DFT results

fluorinated bixbyite In2O3(111), with 3.4 F per nm², ligand transfer F* + GaCl3 → Cl* + GaFCl2, which hands Cl to a top In atom (originally bonded to 3 O and 3 F), 1.78 nm² cell / RPBE//r²SCAN+rVV10 (remark: r2SCAN+rVV10 missed its lab check on barriers; a higher saddle may lie on the way; a more strongly bound state lies off this path; the reagent may bind far more strongly at the surface's O) / overall barrier (largest rise from any state to a later one, desorption included): 1.54 eV